[DFT (r2SCAN)] MgZn₂WN₄ in I4̄2m, No. 121, at 300 K: a-axis κ_ph within one 100 nm crystallite = 13 W m⁻¹ K⁻¹, b-axis κ_ph within one 100 nm crystallite = 13 W m⁻¹ K⁻¹, single-grain lattice thermal conductivity κ_l (c axis, 100 nm grain) = 14 W m⁻¹ K⁻¹
[r2SCAN + spin-orbit coupling] CaTa2O6 in Pm-3, electrons: Seebeck coefficient at room temperature and a carrier concentration of 1e+18 cm⁻³ = -503 μV K⁻¹, Seebeck coefficient at room temperature and a carrier concentration of 1e+19 cm⁻³ = -308 μV K⁻¹, Seebeck coefficient at room temperature and a carrier concentration of 1e+20 cm⁻³ = -141 μV K⁻¹, Seebeck coefficient at room temperature and a carrier concentration of 1e+21 cm⁻³ = -49 μV K⁻¹
[hybrid DFT (HSE06)] GaCrWO6 in P42nm: clamped-ion dielectric permittivity ε(∞) = 5.18, optical index n = 2.28, birefringence = 0.125, sub-gap reflectivity R = 0.152, electronic dipole polarizability = 13.0 Å³ per formula unit
[DFT (r2SCAN)] Zr₅Ga₂C₃ in R3̄m, No. 166: root-mean-square displacement of Zr along one axis at 298 K = 0.056 Å, root-mean-square displacement of Ga along one axis at 298 K = 0.135 Å, root-mean-square displacement of C along one axis at 298 K = 0.065 Å
[DFT (r2SCAN)] LiGaO₂ (lithium metagallate) in Pna2₁, No. 33: single-crystal elastic constant C44 = 53.0 GPa, single-crystal elastic constant C55 = 44.6 GPa, single-crystal elastic constant C66 = 53.8 GPa
[r2SCAN + spin-orbit coupling] spinel magnesium scandium selenide in Fd3̄m, No. 227, negative charge carriers (e⁻): maximum power factor per unit relaxation time (PF/τ) at room temperature = 7.6 ×10¹⁰ W/(m K² s), maximum power factor per unit relaxation time (PF/τ) at 600 K = 25 ×10¹⁰ W/(m K² s), maximum power factor per unit relaxation time (PF/τ) at 900 K = 44 ×10¹⁰ W/(m K² s)
[r2SCAN+rVV10 and r2SCAN] AgInGeS4 in I-4 (remark: signs depend on the cell's orientation): piezoelectric stress constant (e14) = -0.22 C/m2, piezoelectric stress constant (e15) = -0.07 C/m2, piezoelectric stress constant (e31) = 0.11 C/m2, piezoelectric stress constant (e36) = -0.33 C/m2
[DFT (r2SCAN)] La₂Si₂O₇ (lanthanum pyrosilicate) in P1, No. 1 (remark: signs depend on the cell's orientation): Pockels coefficient r11 = 1.01 pm/V, Pockels coefficient r21 = -0.95 pm/V, Pockels coefficient r22 = -0.92 pm/V, Pockels coefficient r33 = 0.79 pm/V, Pockels coefficient r51 = -0.63 pm/V, Pockels coefficient r62 = -0.55 pm/V